Computed values

anti-NiAs-type niobium(III) nitride, P at an interstitial site (P_i); DFT-r2SCAN; net cell magnetic moment change ΔM for one added P atom: 0.00 μ_B
MgN3Zr2 in Pnma, #62, P at an interstitial site (P_i); DFT-r2SCAN; net cell magnetic moment change ΔM for one added P atom: 0.00 μ_B
n = 3 Ruddlesden–Popper O10Sr4Ti3, P at an interstitial site (P_i); DFT-r2SCAN; net cell magnetic moment change ΔM for one added P atom: 1 μ_B
Hf4TiN5 in R-3m, interstitial P; DFT-r2SCAN; net cell magnetic moment change ΔM for one added P atom: 0.00 μ_B
ZrSi2-type hafnium disilicide, P at an interstitial site (P_i); DFT-r2SCAN; net cell magnetic moment change ΔM for one added P atom: 0.00 μ_B
N6Y5Zr in C2/m, #12, P at an interstitial site (P_i); DFT-r2SCAN; net cell magnetic moment change ΔM for one added P atom: 0.00 μ_B
GeN2Ti4 in Cmcm, #63, P at an interstitial site (P_i); DFT-r2SCAN; net cell magnetic moment change ΔM for one added P atom: 0.00 μ_B
Nb4O6Sr in P4/mmm, #123, P at an interstitial site (P_i); DFT-r2SCAN; net cell magnetic moment change ΔM for one added P atom: 0.00 μ_B
Ca2GdO3 in P-3m1, #164, P at an interstitial site (P_i); DFT-r2SCAN; net cell magnetic moment change ΔM for one added P atom: 0.04 μ_B
Cu5Ge2 in Cmcm, interstitial P; DFT-r2SCAN; net cell magnetic moment change ΔM for one added P atom: 0.00 μ_B